HfSnPtTe6 (P3m1), at a pressure of 1.5 GPa by HSE06+D3(BJ) => electronic DOS in a window of about ±0.2 eV centered on the Fermi energy 0.212 states/eV per atom
Nb3Al2Mo3 (Immm) by r²SCAN => electronic DOS in a window of about ±0.2 eV centered on the Fermi energy 0.513 states/eV per atom
Al2Ga2N3As (P3m1), ε_[0001] = -1.2%, uniaxial by GGA-PBEsol => electronic DOS in a window of about ±0.2 eV centered on the Fermi energy 0.152 states/eV per atom, strain energy per atom 1.490 meV per atom, axial stress under uniaxial loading (tensile positive) -2.773 GPa
CoAuAgIn (F-43m) by BLYP (remark: not the ground state) => electronic DOS in a window of about ±0.2 eV centered on the Fermi energy 0.941 states/eV per atom, average Fermi velocity 3.654 10⁵ m/s, DOS spin polarization near EF -61.34 %, maximum local spin moment 1.481 μB
Co2VSi2 (I4/mmm), at the lattice parameters of Co2ZrSi2 by r²SCAN => electronic DOS in a window of about ±0.2 eV centered on the Fermi energy 0.661 states/eV per atom, DOS spin polarization near EF 12.67 %, arithmetic mean of the Voigt and Reuss shear moduli 58.22 GPa, E_Hill 152.2 GPa, C11 196.1 GPa, C12 70.14 GPa
BaZnPbGa2 (Imm2) by rMS-RPBEl => electronic DOS in a window of about ±0.2 eV centered on the Fermi energy 0.322 states/eV per atom
Pd2PtC2 (C2), -4.5% (010) biaxial strain, out-of-plane dimension fixed by MS-B86bl => electronic DOS in a window of about ±0.2 eV centered on the Fermi energy 0.376 states/eV per atom
β-Cr2N (P-31m), at 8 GPa by r²SCAN => electronic DOS in a window of about ±0.2 eV centered on the Fermi energy 1.003 states/eV per atom